First-principles data

Compound	Space group	Functional	Energy of formation [eV/atom]
mercury zinc sulfide HgZn3S4	Pmn2_1	r²SCAN	-0.78